{"formula": "monoclinic HfO2", "sg": "P21/c", "case": "La on Hf's site next to Y on Hf's site, charge -1, spin 1/2, about C1 symmetry", "xc": "r2SCAN on HSE06 geometries", "remark": "this charge is never the stable one", "N↑ − N↓ summed over all Hf atoms [electrons]": -0.01, "N↑ − N↓ summed over all La atoms [electrons]": 0.03, "N↑ − N↓ summed over all O atoms [electrons]": 0.99, "N↑ − N↓ summed over all Y atoms [electrons]": -0.01}
{"formula": "ordered Hf0.5Zr0.5O2", "sg": "Pc, no. 7", "case": "W-on-Hf substitution, polar orthorhombic polymorph, (001) planes occupied alternately by hafnium and zirconium, defect with net charge +1, electron spin 1/2 and symmetry close to C1", "xc": "HSE", "N↑ − N↓ summed over all Hf atoms [electrons]": 0.01, "N↑ − N↓ summed over all O atoms [electrons]": 0.21, "N↑ − N↓ summed over all W atoms [electrons]": 0.75, "N↑ − N↓ summed over all Zr atoms [electrons]": 0.03}